First-principles data

Crystal & Space group & Functional & Remark & Result \\
\hline
In2NP & P-4m2 & DFT (PBEsol) & - & C44 43.86 GPa; Poisson's ratio (Hill) 0.327; Vickers hardness H_V from an empirical formula 5.381 GPa; isotropic aggregate V_P 4.936 km s⁻¹; v_t (polycrystal) 2.502 km s⁻¹; θ_D from the mean sound velocity 307.4 K \\
rock salt LuTe & Fm3̄m, cubic & DFT (PBEsol) & - & C44 3.24 GPa; Poisson's ratio (Hill) 0.370 \\
ordered Al₀.₅In₀.₅GaO₃ & P3̄m1, trigonal & SevenNet-l3i5+D3(BJ) (machine-learned potential) & - & C44 95.85 GPa; Poisson's ratio (Hill) 0.340; isotropic aggregate V_P 6.997 km s⁻¹; v_t (polycrystal) 3.442 km s⁻¹; θ_D from the mean sound velocity 520.4 K \\
Ti₆VC₂N₅ & R3m, rhombohedral & PET-OMat-S (machine-learned potential) & - & C44 178.4 GPa; Poisson's ratio (Hill) 0.242; isotropic aggregate V_P 9.550 km s⁻¹; v_t (polycrystal) 5.568 km s⁻¹; θ_D from the mean sound velocity 863.5 K \\
In₃PAs₂ & P3m1, trigonal & GFN1-xTB (tight binding) & - & C44 14.04 GPa; Poisson's ratio (Hill) 0.367; Vickers hardness H_V from an empirical formula 2.523 GPa; isotropic aggregate V_P 3.884 km s⁻¹; v_t (polycrystal) 1.778 km s⁻¹; θ_D from the mean sound velocity 197.6 K \\
ordered Sn₀.₂₅Si₀.₇₅ & R3m, rhombohedral & GFN1-xTB (tight binding) & - & C44 27.55 GPa \\
Cu₂MgSiSe₄ & P3̄m1, trigonal & MACE-MPA-0 (machine-learned potential) & - & C44 4.99 GPa \\
Ba₂Na₂CS & P6̄m2, hexagonal & PET-MAD-S 1.6 (machine-learned potential) & - & C44 21.28 GPa; Poisson's ratio (Hill) 0.323; isotropic aggregate V_P 3.631 km s⁻¹; v_t (polycrystal) 1.856 km s⁻¹; θ_D from the mean sound velocity 211.2 K \\
CuAu-I ordered InGaAs2 & P-4m2 & MACE-MPA-0 (machine-learned potential) & - & C44 36.39 GPa; Poisson's ratio (Hill) 0.307; Vickers hardness H_V from an empirical formula 3.713 GPa; isotropic aggregate V_P 4.131 km s⁻¹; v_t (polycrystal) 2.178 km s⁻¹; θ_D from the mean sound velocity 242.3 K \\
HfCr₃N₄ & Pm3̄m, cubic & DFT (PBEsol) & not the ground state & C44 140.6 GPa; largest atomic spin magnetic moment 2.567 μB; Poisson's ratio (Hill) 0.230; isotropic aggregate V_P 7.562 km s⁻¹; v_t (polycrystal) 4.480 km s⁻¹; θ_D from the mean sound velocity 696.4 K \\
LiCa₂GaO₄ & P4/mmm, tetragonal & MACE-MPA-0 (machine-learned potential) & - & C44 22.99 GPa \\
Ga2AlB3N6 & P3m1 & PET-OMat-S (machine-learned potential) & - & C44 121.2 GPa \\